| crystal | symmetry | system | functional | remark | result |
|---|---|---|---|---|---|
| Hg2Zn4S3Se3 | P1 | neutral Zn vacancy (site 1 of 4), 24-atom cell | DFT-HSE06 | doubtful: the moment doesn't fit the electron count, so bands are partly filled on this k-mesh | computed largest energy gap near the Fermi level 1.314 eV; computed highest occupied to lowest unoccupied eigenvalue gap 0.000 eV; total spin moment ms of the cell 1 μB; maximum spin magnetic moment on a single atom 0.306 μB |
| cubic NaO3Cl | - | Li-for-Na substitution, 1 out of 8 | DFT-PBEsol | - | computed largest energy gap near the Fermi level 5.548 eV; computed highest occupied to lowest unoccupied eigenvalue gap 5.548 eV |